LAK on r2SCAN geometries run on amorphous mixed oxide of indium, gallium and zinc in the atomic proportions 1:3:6, O atom (bonded to 2 In and 2 Zn; 2.68 Å from the defect) at an O vacancy holding one H (charge -1; as H on metal; the missing O was bonded to 3 In and 1 Zn; nearest metals In at 2.1 Å, Zn at 2.3 Å, In at 2.4 Å, In at 2.4 Å and In at 3.1 Å) (remark: such values missed their lab check; a learned potential made the glass; it may ionize in a larger cell; metals trap two of the electrons, and in HSE06 such forms are almost never as stable as charge +1) finished: ¹⁷O quadrupolar coupling constant C_Q = -1.77 MHz
HSE06 on r2SCAN geometries run on amorphous mixed oxide of indium, gallium and zinc in the atomic proportions 1:1:2, O atom (bonded to 2 In and 2 Zn; 3.86 Å from the defect) at interstitial H (charge -1; as a hydroxyl; nearest metals Zn at 2.4 Å, Zn at 2.5 Å, Zn at 2.6 Å, Zn at 2.7 Å and In at 2.8 Å) (remark: such values missed their lab check; a learned potential made the glass; it may ionize in a larger cell; metals trap two of the electrons, and in HSE06 such forms are almost never as stable as charge +1) finished: ¹⁷O quadrupolar coupling constant C_Q = -2.59 MHz
HSE06 on r2SCAN geometries run on amorphous oxide of In and Zn in the atomic ratio 1:2, O atom (bonded to 1 In and 3 Zn; 3.54 Å from the defect) at interstitial H (charge -1; as a hydroxyl; nearest metals Zn at 2.5 Å, Zn at 2.7 Å, In at 2.8 Å, Zn at 2.8 Å and In at 3.1 Å) (remark: such values missed their lab check; a learned potential made the glass; it may ionize in a larger cell; metals trap two of the electrons, and in HSE06 such forms are almost never as stable as charge +1; includes a lasting rearrangement of the glass) finished: ¹⁷O quadrupolar coupling constant C_Q = -1.67 MHz
LAK on r2SCAN geometries run on amorphous oxide of In and Ga in the atomic ratio 2:1, O atom (bonded to 2 In and 1 Ga; 2.70 Å from the defect) at interstitial H (charge -1; as H on metal; nearest metals Ga at 1.6 Å, In at 2.3 Å, In at 2.9 Å, In at 3.5 Å and In at 3.6 Å) (remark: such values missed their lab check; a learned potential made the glass; usually not the lowest form at this charge; includes a lasting rearrangement of the glass) finished: ¹⁷O quadrupolar coupling constant C_Q = 5.30 MHz
r2SCAN with semicore states run on amorphous mixed oxide of indium, gallium and zinc in the atomic proportions 10:1:1, O atom (bonded to 3 In and 1 Zn at 2.03 to 2.37 Å), quenched, defect-free, sample ID 5 (remark: such values missed their lab check; a learned potential made the glass) finished: ¹⁷O quadrupolar coupling constant C_Q = 2.43 MHz
r2SCAN with semicore states run on amorphous oxide of In and Zn in the atomic ratio 1:1, O atom (bonded to 3 In and 1 Zn at 2.00 to 2.64 Å), quenched, defect-free, sample ID 6 (remark: such values missed their lab check; a learned potential made the glass) finished: ¹⁷O quadrupolar coupling constant C_Q = 1.40 MHz
HSE06 on r2SCAN geometries run on amorphous mixed oxide of indium, gallium and zinc in the atomic proportions 2:1:3, O atom (bonded to 2 In and 2 Zn; 2.66 Å from the defect) at an O vacancy holding one H (charge -1; as H on metal; the missing O was bonded to 2 In and 2 Zn; nearest metals Zn at 1.8 Å, Zn at 1.9 Å, In at 2.4 Å, In at 3.1 Å and Zn at 3.5 Å) (remark: such values missed their lab check; a learned potential made the glass; the structure isn't a minimum in HSE06; it may ionize in a larger cell; metals trap two of the electrons, and in HSE06 such forms are almost never as stable as charge +1) finished: ¹⁷O quadrupolar coupling constant C_Q = -1.72 MHz
r2SCAN with semicore states run on amorphous In-Ga-Zn oxide (In:Ga:Zn = 1:4:1), O atom (bonded to 2 Ga and 1 Zn at 1.83 to 1.99 Å), defect-free, quenched sample 8 (remark: such values missed their lab check; a learned potential made the glass) finished: ¹⁷O quadrupolar coupling constant C_Q = 4.73 MHz
r²SCAN run on amorphous mixed oxide of indium, gallium and zinc in the atomic proportions 5:1:6, O atom (bonded to 2 In and 2 Zn; 3.53 Å from the defect) at an O vacancy (charge +2; the missing O was bonded to 1 In and 2 Zn; nearest metals In at 2.2 Å, Zn at 2.7 Å, Zn at 2.8 Å, Zn at 2.8 Å and Zn at 3.0 Å) (remark: such values missed their lab check; a learned potential made the glass; includes a lasting rearrangement of the glass) finished: ¹⁷O quadrupolar coupling constant C_Q = 2.91 MHz, electric field gradient asymmetry parameter = 0.39
LAK on r2SCAN geometries run on amorphous oxide of In and Ga in the atomic ratio 1:2, O atom (neighbours Ga at 1.90 Å (which has 4 O), Ga at 1.95 Å (4 O), Ga at 2.16 Å (5 O), In at 2.29 Å (6 O); 2.85 Å from the defect) at an O vacancy holding one H (charge -1; as H on metal; the missing O was bonded to 1 In and 2 Ga; nearest metals Ga at 1.5 Å, In at 1.6 Å, Ga at 2.3 Å, Ga at 3.3 Å and In at 3.4 Å) (remark: such values missed their lab check; a learned potential made the glass; metals trap two of the electrons, and in HSE06 such forms are almost never as stable as charge +1) finished: ¹⁷O quadrupolar coupling constant C_Q = -2.68 MHz, electric field gradient asymmetry parameter = 0.38
LAK on r2SCAN geometries run on amorphous In-Ga-Zn oxide (In:Ga:Zn = 1:1:4), O atom (bonded to 4 Zn; 3.55 Å from the defect) at an O vacancy with one H 3.4 Å away (charge -1; as H on metal; the missing O was bonded to 1 Ga and 2 Zn; the metals nearest to the vacant site are Zn at 1.6 Å, Zn at 1.7 Å, Zn at 2.1 Å, Zn at 2.2 Å and Zn at 3.3 Å) (remark: such values missed their lab check; a learned potential made the glass; it may ionize in a larger cell; metals trap two of the electrons, and in HSE06 such forms are almost never as stable as charge +1; includes a lasting rearrangement of the glass) finished: ¹⁷O quadrupolar coupling constant C_Q = 2.38 MHz
HSE06 on r2SCAN geometries run on amorphous oxide of Ga and Zn in the atomic ratio 1:1, O atom (bonded to 1 Ga and 3 Zn; 3.32 Å from the defect) at an O vacancy (charge 0; the missing O was bonded to 1 Ga and 2 Zn; nearest metals Zn at 1.4 Å, Ga at 1.7 Å, Zn at 1.9 Å, Ga at 3.1 Å and Ga at 3.4 Å) (remark: such values missed their lab check; a learned potential made the glass; the sign means little, as η is near 1) finished: ¹⁷O quadrupolar coupling constant C_Q = 2.35 MHz
r²SCAN run on amorphous mixed oxide of indium, gallium and zinc in the atomic proportions 2:3:1, O atom (bonded to 2 In and 1 Ga; 2.56 Å from the defect) at an O vacancy holding one H (charge +1; as H on metal; the missing O was bonded to 2 In, 1 Ga and 1 Zn; nearest metals Ga at 2.1 Å, In at 2.2 Å, Zn at 2.3 Å, In at 2.9 Å and Ga at 3.5 Å) (remark: such values missed their lab check; a learned potential made the glass) finished: ¹⁷O quadrupolar coupling constant C_Q = -3.05 MHz, electric field gradient asymmetry parameter = 0.66
HSE06 on r2SCAN geometries run on amorphous InGaZnO4, O atom (bonded to 3 In and 1 Zn; to 4 In without the defect; 3.22 Å from the defect) at an O vacancy (charge +2; the missing O was bonded to 1 In and 2 Zn; nearest metals Zn at 2.0 Å, In at 2.2 Å, Zn at 2.4 Å, Ga at 2.7 Å and Ga at 2.7 Å) (remark: such values missed their lab check; a learned potential made the glass) finished: ¹⁷O quadrupolar coupling constant C_Q = 3.68 MHz
LAK on r2SCAN geometries run on amorphous oxide of In and Ga in the atomic ratio 1:1, O atom (bonded to 3 In at 2.13 to 2.16 Å), quenched, defect-free, sample ID 5 (remark: such values missed their lab check; a learned potential made the glass) finished: ¹⁷O quadrupolar coupling constant C_Q = 2.39 MHz
LAK on r2SCAN geometries run on amorphous mixed oxide of indium, gallium and zinc in the atomic proportions 1:3:2, O atom (bonded to 2 In and 1 Ga; 2.37 Å from the defect) at interstitial H (charge +1; as a hydroxyl; nearest metals Ga at 2.4 Å, In at 2.6 Å, Ga at 2.7 Å, Zn at 2.9 Å and Ga at 3.2 Å) (remark: such values missed their lab check; a learned potential made the glass) finished: ¹⁷O quadrupolar coupling constant C_Q = 3.37 MHz
HSE06 on r2SCAN geometries run on amorphous mixed oxide of indium, gallium and zinc in the atomic proportions 3:1:1, O atom (bonded to 3 In and 1 Zn; 3.42 Å from the defect) at an O vacancy (charge +2; the missing O was bonded to 2 In and 2 Zn; nearest metals Zn at 2.2 Å, In at 2.5 Å, Zn at 2.6 Å, In at 2.7 Å and Zn at 3.6 Å) (remark: such values missed their lab check; a learned potential made the glass) finished: ¹⁷O quadrupolar coupling constant C_Q = 2.44 MHz
LAK on r2SCAN geometries run on amorphous oxide of Ga and Zn in the atomic ratio 5:1, O atom (bonded to 2 Ga and 1 Zn at 1.88 to 2.01 Å), quenched, defect-free, sample ID 3 (remark: such values missed their lab check; a learned potential made the glass; the sign means little, as η is near 1) finished: ¹⁷O quadrupolar coupling constant C_Q = -3.20 MHz
LAK on r2SCAN geometries run on amorphous oxide of In and Zn in the atomic ratio 2:1, O atom (bonded to 2 In and 1 Zn; 2.88 Å from the defect) at interstitial H (charge -1; as a hydroxyl; nearest metals In at 2.4 Å, In at 2.6 Å, Zn at 2.7 Å, Zn at 2.7 Å and In at 2.8 Å) (remark: such values missed their lab check; a learned potential made the glass; it may ionize in a larger cell; metals trap two of the electrons, and in HSE06 such forms are almost never as stable as charge +1) finished: ¹⁷O quadrupolar coupling constant C_Q = 3.31 MHz
LAK on r2SCAN geometries run on amorphous mixed oxide of indium, gallium and zinc in the atomic proportions 3:1:2, O atom (neighbours Ga at 1.93 Å (which has 5 O), In at 2.18 Å (6 O), In at 2.20 Å (6 O), In at 2.23 Å (5 O); 3.97 Å from the defect) at an O vacancy with one H 2.0 Å away (charge -1; as H on metal; the missing O was bonded to 3 In; the metals nearest to the vacant site are In at 1.7 Å, In at 1.7 Å, In at 2.2 Å, Ga at 3.6 Å and Ga at 3.6 Å) (remark: such values missed their lab check; a learned potential made the glass; metals trap two of the electrons, and in HSE06 such forms are almost never as stable as charge +1) finished: ¹⁷O quadrupolar coupling constant C_Q = -3.01 MHz, electric field gradient asymmetry parameter = 0.53
LAK on r2SCAN geometries run on amorphous In-Zn oxide (In:Zn = 1:3), O atom (bonded to 1 In and 3 Zn; to 1 In and 4 Zn without the defect; 3.22 Å from the defect) at an O vacancy with one H 3.9 Å away (charge -1; as H on metal; the missing O was bonded to 1 In and 3 Zn; the metals nearest to the vacant site are Zn at 1.5 Å, Zn at 1.7 Å, Zn at 1.8 Å, Zn at 2.6 Å and Zn at 2.9 Å) (remark: such values missed their lab check; a learned potential made the glass; metals trap two of the electrons, and in HSE06 such forms are almost never as stable as charge +1) finished: ¹⁷O quadrupolar coupling constant C_Q = -3.28 MHz
HSE06 on r2SCAN geometries run on Ga2O3 (amorphous), O atom (bonded to 3 Ga; 3.17 Å from the defect) at an O vacancy holding one H (charge -1; as H on metal; the missing O was bonded to 3 Ga; nearest metals Ga at 1.5 Å, Ga at 1.8 Å, Ga at 2.2 Å, Ga at 3.3 Å and Ga at 3.4 Å) (remark: such values missed their lab check; a learned potential made the glass; metals trap two of the electrons) finished: ¹⁷O quadrupolar coupling constant C_Q = 5.89 MHz
r²SCAN run on amorphous oxide of Ga and Zn in the atomic ratio 2:1, O atom (bonded to 3 Ga and 1 Zn; 3.24 Å from the defect) at an O vacancy (charge +2; the missing O was bonded to 2 Ga and 1 Zn; nearest metals Zn at 2.4 Å, Ga at 2.5 Å, Ga at 2.8 Å, Ga at 2.9 Å and Zn at 3.3 Å) (remark: such values missed their lab check; a learned potential made the glass) finished: ¹⁷O quadrupolar coupling constant C_Q = 4.09 MHz, electric field gradient asymmetry parameter = 0.32
LAK on r2SCAN geometries run on amorphous mixed oxide of indium, gallium and zinc in the atomic proportions 1:2:1, O atom (bonded to 1 In, 1 Ga and 1 Zn; 3.01 Å from the defect) at interstitial H (charge -1; as H on metal; nearest metals Ga at 1.5 Å, Ga at 2.6 Å, Ga at 2.8 Å, Ga at 3.4 Å and Zn at 3.4 Å) (remark: such values missed their lab check; a learned potential made the glass; usually not the lowest form at this charge; includes a lasting rearrangement of the glass; the sign means little, as η is near 1) finished: ¹⁷O quadrupolar coupling constant C_Q = -3.19 MHz
r2SCAN with semicore states run on amorphous mixed oxide of indium, gallium and zinc in the atomic proportions 2:1:1, O atom (bonded to 1 In and 2 Ga at 1.88 to 2.21 Å), quenched, defect-free, sample ID 8 (remark: such values missed their lab check; a learned potential made the glass) finished: ¹⁷O quadrupolar coupling constant C_Q = 5.39 MHz
r2SCAN with semicore states run on amorphous mixed oxide of indium, gallium and zinc in the atomic proportions 3:2:1, O atom (bonded to 1 In, 2 Ga and 1 Zn at 1.88 to 2.25 Å), quenched, defect-free, sample ID 5 (remark: such values missed their lab check; a learned potential made the glass) finished: ¹⁷O quadrupolar coupling constant C_Q = 3.72 MHz
HSE06 on r2SCAN geometries run on amorphous oxide of In and Ga in the atomic ratio 1:5, O atom (bonded to 1 In and 2 Ga; 3.39 Å from the defect) at interstitial H (charge -1; as a hydroxyl; nearest metals Ga at 2.4 Å, Ga at 2.6 Å, Ga at 2.7 Å, Ga at 2.7 Å and Ga at 2.8 Å) (remark: such values missed their lab check; a learned potential made the glass; metals trap two of the electrons, and in HSE06 such forms are almost never as stable as charge +1) finished: ¹⁷O quadrupolar coupling constant C_Q = 4.27 MHz
r2SCAN with semicore states run on amorphous oxide of In and Zn in the atomic ratio 1:5, O atom (bonded to 4 Zn at 1.92 to 2.04 Å) (the higher in coupling of 2 such), quenched, defect-free, sample ID 3 (remark: such values missed their lab check; a learned potential made the glass; the sign means little, as η is near 1) finished: ¹⁷O quadrupolar coupling constant C_Q = 1.16 MHz
LAK on r2SCAN geometries run on amorphous In-Ga-Zn oxide (In:Ga:Zn = 4:1:1), O atom (bonded to 1 In, 1 Ga and 1 Zn; 3.04 Å from the defect) at an O vacancy (charge +2; the missing O was bonded to 2 In and 1 Ga; nearest metals In at 2.3 Å, Ga at 2.6 Å, In at 2.8 Å, Zn at 3.0 Å and In at 3.8 Å) (remark: such values missed their lab check; a learned potential made the glass) finished: ¹⁷O quadrupolar coupling constant C_Q = 4.99 MHz
r2SCAN with semicore states run on amorphous oxide of Ga and Zn in the atomic ratio 1:2, O atom (bonded to 2 Ga and 1 Zn at 1.83 to 2.04 Å), quenched, defect-free, sample ID 4 (remark: such values missed their lab check; a learned potential made the glass; the sign means little, as η is near 1) finished: ¹⁷O quadrupolar coupling constant C_Q = -4.49 MHz
LAK on r2SCAN geometries run on amorphous oxide of Ga and Zn in the atomic ratio 1:5, O atom (neighbours Zn at 1.97 Å (which has 3 O), Zn at 1.98 Å (4 O), Zn at 1.98 Å (3 O), Zn at 1.98 Å (4 O); 2.65 Å from the defect) at an O vacancy (charge 0; the missing O was bonded to 4 Zn; nearest metals Zn at 1.5 Å, Zn at 1.8 Å, Zn at 1.9 Å, Zn at 2.5 Å and Zn at 3.3 Å) (remark: such values missed their lab check; a learned potential made the glass) finished: ¹⁷O quadrupolar coupling constant C_Q = -3.58 MHz, electric field gradient asymmetry parameter = 0.75